We ran r²SCAN on ScCo2Si2 (I4/mmm) and found that its one-dimensional rms displacement of Sc atoms at 0 K is 0.046 Å, its one-dimensional rms displacement of Co atoms at 0 K is 0.037 Å and its one-dimensional rms displacement of Si atoms at 0 K is 0.044 Å.
We ran r²SCAN on yttrium pyrogermanate (P4_32_12, no. 96) and found that its one-dimensional rms displacement of Y atoms at 0 K is 0.035 Å, its one-dimensional rms displacement of Ge atoms at 0 K is 0.035 Å and its one-dimensional rms displacement of O atoms at 0 K is 0.058 Å.
When AlIrF6 (R-3, no. 148) is calculated with r²SCAN, the one-dimensional rms displacement of Al atoms at 0 K is 0.043 Å, the one-dimensional rms displacement of Ir atoms at 0 K is 0.027 Å and the one-dimensional rms displacement of F atoms at 0 K is 0.057 Å.
When Mn(H2PO4)2·2H2O (P21/c) is calculated with r²SCAN+U+rVV10, the one-dimensional rms displacement of Mn atoms at 0 K is 0.047 Å, the one-dimensional rms displacement of H atoms at 0 K is 0.130 Å, the one-dimensional rms displacement of P atoms at 0 K is 0.047 Å and the one-dimensional rms displacement of O atoms at 0 K is 0.068 Å.